DFT results

Formula & Symmetry & Method & Formation energy from the elements [eV per atom] & measured \\
\hline
ScPt2In & P63/mmc & r²SCAN & -0.99 & - \\
Cu3Zn2Al & P-3m1 & r²SCAN & -0.16 & - \\
ZnCdS$_{2}$ & Pna2$_{1}$ & r²SCAN & -0.89 & - \\
Ra$_{5}$N$_{3}$ & R-3m & r2SCAN+rVV10 & -0.40 & - \\
YAlO3 & C2/c & r²SCAN & -3.62 & YAlO3 (perovskite, Pnma): formation enthalpy -1813.4 kJ/mol (298 K) \\
MgAgSeI & Pca2$_{1}$ & r2SCAN+rVV10 & -0.83 & - \\
Ca$_{4}$Ge$_{2}$S$_{3}$ & R-3m & r2SCAN+rVV10 & -1.85 & - \\
Ta$_{7}$N$_{9}$ & P321 & r²SCAN & -1.09 & - \\